Computed values

Σ35 (513)[11-2] symmetric tilt grain boundary in rock-salt TiN by r²SCAN → largest interstitial void radius, measured to the nearest nucleus 2.06 Å
Σ7 (0001) twist grain boundary in hcp Re by r²SCAN → largest interstitial void radius, measured to the nearest nucleus 1.99 Å
Σ3 (110) twist grain boundary in bcc Nb by r²SCAN → largest interstitial void radius, measured to the nearest nucleus 1.94 Å
Σ55 (756)[11-2] symmetric tilt grain boundary in fcc Al by r²SCAN → largest interstitial void radius, measured to the nearest nucleus 2.35 Å
asymmetric 12.7° tilt grain boundary about [110], (-6 6 7)/(-7 7 5) in bcc Mo by r²SCAN → largest interstitial void radius (void center to nearest nucleus) 2.09 Å
the Σ13 (510)[001] symmetric tilt grain boundary in bcc Fe by r²SCAN (remark: r2SCAN probably overstates its magnetism) → largest interstitial void radius, measured to the nearest nucleus 2.10 Å
asymmetric 58° GB in hcp Ru with (5 -7 2 11) of one grain parallel to (5 -3 -2 -1) of the other by r²SCAN → largest interstitial void radius (void center to nearest nucleus) 2.20 Å
CSL Σ3 asymmetric tilt grain boundary (77-5)/(-1 -1 11), common axis [1-10], in fcc copper by r²SCAN (remark: may depend on the cell's size) → largest interstitial void radius, measured to the nearest nucleus 1.92 Å
Rh-enriched APB on (1 0 0) with fault vector 1/2[1 -1 1] in CsCl-type RhAl by r²SCAN → largest interstitial void radius (void center to nearest nucleus) 1.77 Å
C11b MoSi₂ grain boundary (asymmetric, 91°, planes (9 -1 2)/(0 1 -5)) by r²SCAN → largest interstitial void radius (void center to nearest nucleus) 2.18 Å
Σ75 (7-51)[11-2] symmetric tilt grain boundary in fcc Rh by r²SCAN → largest interstitial void radius, measured to the nearest nucleus 2.01 Å
CSL Σ3 asymmetric tilt grain boundary (771)/(113), common axis [1-10], in fcc silver by r²SCAN → largest interstitial void radius, measured to the nearest nucleus 2.18 Å
the Σ51 (117)[1-10] symmetric tilt grain boundary in rock-salt ZrN by r²SCAN → largest interstitial void radius, measured to the nearest nucleus 2.39 Å
the Σ59 (7-13)[11-2] symmetric tilt grain boundary in fcc Ir by r²SCAN → largest interstitial void radius, measured to the nearest nucleus 2.23 Å
asymmetric 22.6° grain boundary (13 -11 3)/(7 13 -9) (Σ13) in fluorite CoSi2 by r²SCAN → largest interstitial void radius (void center to nearest nucleus) 2.30 Å
asymmetric 38.8° grain boundary (-8 -11 10)/(16 -5 -2) (Σ95) in CsCl-type NiAl by r²SCAN → largest interstitial void radius (void center to nearest nucleus) 2.02 Å